Calculated properties

* reaction Ti(N(CH3)2)Cl2* → TiCl2* + N(CH3)2* on Si-terminated C49-TiSi2(021) (axes a < c < b): harmonic transition-state theory on RPBE//rev-vdW-DF2 log10 of the rate constant of the forward reaction in s⁻¹ at 200 °C 9.1, log10 of the rate constant of the forward reaction in s⁻¹ at 300 °C 9.7, log10 of the rate constant of the forward reaction in s⁻¹ at 400 °C 10.1, 300 °C reverse rate constant per site at unit coverages, log10(k/s⁻¹) 9.5